| Crystal | Symmetry | System | Functional | Remark | Bader charge of the Ru atom (defect charge -1) [e] |
|---|---|---|---|---|---|
| ordered Ga<sub>0.5</sub>Al<sub>0.5</sub>Sb | No. 115 | Ru<sub>Ga</sub>, atomically ordered alloy | r2SCAN+rVV10 | this charge state isn't settled | -0.26 |